An ordered alloy with B on 1 of 16 Ge sites in Ge (Fd-3m) (neutral Ge15B cell of symmetry F-43m, in tension along [111], other stresses relaxed) was studied in r2SCAN meta-GGA, where its distance between the Ge-B neighbours that the load stretches most (at 12.5% tensile strain) equals 2.492 Å, its distance between the Ge-B neighbours that the load stretches most (at 14.4% tensile strain) equals 2.671 Å, its distance between the Ge-B neighbours that the load stretches most (at 15% tensile strain) equals 2.735 Å, its distance between the Ge-B neighbours that the load stretches most (at 15.6% tensile strain) equals 2.849 Å, its distance between the Ge-B neighbours that the load stretches most (at 16.2% tensile strain) equals 2.976 Å and its distance between the Ge-B neighbours that the load stretches most (at 17.5% tensile strain) equals 3.185 Å.